We ran r2SCAN meta-GGA on Mg6CoFe16CrO31N (P1, no. 1) and found that its ρ_calc is 4.64 g cm⁻³, its energy relative to the most stable decomposition products is 60 meV per atom and its cohesive energy is 5.21 eV atom⁻¹.
We ran r2SCAN meta-GGA on Ta3O4N (C2/m, no. 12) and found that its largest atom-resolved magnetic moment is 0.38 μB, its magnetisation μ0M is 0.11 T, its Fermi-level spin polarization magnitude is 48 % and its ferromagnetic stabilization energy relative to the lowest competing magnetic order is 8 meV per magnetic atom.